Computed values

When the carbon recoil atom in C (No. 227) (bonded to 4 C, 184-atom cell at 0 K, kicked along [-1 -0.52 -0.09], 43° from pointing at a bonded neighbour, on a line that passes 0.8 Å from the C atom 2.4 Å ahead, one trajectory after a recoil of 39.1 eV) is calculated with r2SCAN molecular dynamics, the number of vacant C sites left is 0.00, the number of atoms left out of place (interstitial, shifted or on another element's site) is 3, the number of atoms that took a like atom's site is 1 and the final distance of the struck atom from its site is 2.1 Å. We ran r2SCAN molecular dynamics on the carbon recoil atom in SiC (No. 216) (bonded to 4 Si, 184-atom cell at 0 K, kicked about 3° off [-1-1-1], 3° from pointing at a bonded neighbour, on a line that passes 0.1 Å from the Si atom 1.9 Å ahead, one trajectory after a recoil of 46.9 eV) and found that its number of vacant C sites left is 0.00, its number of vacant Si sites left is 1, its number of atoms left out of place (interstitial, shifted or on another element's site) is 1, its number of atoms that took a like atom's site is 0.00 and its final distance of the struck atom from its site is 0.1 Å.